{"formula": "BiAlRuO6", "sg": "P42nm", "xc": "r²SCAN", "in-plane (ab) hole effective mass [mₑ]": 7.2, "mh* (∥ c) [mₑ]": 0.57}
{"formula": "C₉H₁₂O₃S", "sg": "P2₁", "xc": "r²SCAN+rVV10", "stiffness coefficient c11 [GPa]": 22.4, "stiffness coefficient c12 [GPa]": 8.9, "stiffness coefficient c13 [GPa]": 12.2, "stiffness coefficient c22 [GPa]": 18.1, "stiffness coefficient c23 [GPa]": 9.8, "stiffness coefficient c33 [GPa]": 17.8}
{"formula": "CoRu₅V₄", "sg": "P4/mmm", "xc": "r²SCAN", "density of states at the Fermi level [per eV per atom]": 0.75}
{"formula": "Cs₄In₂S₅", "sg": "P1̄", "xc": "r²SCAN+rVV10", "bulk modulus B0 [GPa]": 20}
{"formula": "Ag₂BaSSiTe₃", "sg": "Cm", "xc": "HSE06", "calculated VBM–CBM gap [eV]": 1.27}
{"formula": "LiMgPdSn-type AlCoFeTi", "xc": "r²SCAN", "band gap pressure coefficient [meV/GPa]": 3.1, "calculated ∂Eg/∂(ln V) [eV]": -0.64, "calculated direct-gap volume deformation potential aV [eV]": -0.67, "bulk modulus [GPa]": 207}
{"formula": "Ag₈S₆Ti", "sg": "Pmn2₁", "xc": "HSE06", "calculated VBM–CBM gap [eV]": 1.70}
{"formula": "CaNbO₈P₂", "sg": "C2/m", "xc": "r²SCAN", "total magnetic moment per atom [μ_B/atom]": 0.00}
{"formula": "chromium(III) fluoride", "sg": "R3̄", "xc": "r²SCAN+U+rVV10", "volume [Å³ per atom]": 12.4}
{"formula": "Ga₄Zn", "sg": "P4̄2₁c", "xc": "r²SCAN", "reflectance (λ = 450 nm) [%]": 87, "reflectance (λ = 550 nm) [%]": 87, "reflectance (λ = 633 nm) [%]": 87, "reflectance (λ = 650 nm) [%]": 87}
{"formula": "Cu₂PdSr", "sg": "Pmmn", "xc": "r²SCAN", "volume [Å³ per atom]": 20.1}
{"formula": "CsIrOsP₂", "sg": "I4̄m2", "xc": "r²SCAN", "ρλ along the worst axis [×10⁻¹⁶ Ω m²]": 590}